{"compound": "monoclinic TlInBi2O8", "space_group": "C2/m", "method": "r²SCANh", "calculated band gap E_g [eV]": 1.20}
{"compound": "monoclinic RbAsS2", "space_group": "Cc", "method": "DFT (PBEsol)", "remark": "doubtful", "harmonic average of the effective mass of holes over crystal directions [mₑ]": 2.046}
{"compound": "tetragonal LaRuAsO", "space_group": "P4/nmm", "method": "r2SCAN meta-GGA", "calculated band gap E_g [eV]": 0.00}
{"compound": "rhombohedral Nb2V3Fe", "space_group": "R-3m", "method": "MS1", "atomic volume [Å^3/atom]": 14.4}
{"compound": "tetragonal TaNb2Al", "space_group": "P4/mmm", "method": "DFT (PBEsol)", "remark": "doubtful", "average Fermi velocity [10⁵ m/s]": 3.282}
{"compound": "orthorhombic SrScInO4", "space_group": "Cmc21", "method": "r2SCAN meta-GGA", "atomic volume [Å^3/atom]": 13.0}
{"compound": "TaMoCN", "space_group": "Pmn21", "system": "on the lattice of TaNbCN", "method": "mBEEF", "density of states N(E) averaged over approximately E_F ± 0.2 eV [states/eV per atom]": 0.424}
{"compound": "cubic LaScAl2", "space_group": "Fm-3m", "method": "r2SCAN meta-GGA", "bulk resistivity at room temperature [μΩ cm]": 30.7}